1. RbCrSe2 [P-3m1], Cl substituting for Se, 1 in 18: GGA-PBEsol net magnetic moment of the simulation cell (spin only) 28 Bohr magnetons, maximum spin magnetic moment on a single atom 3.084 Bohr magnetons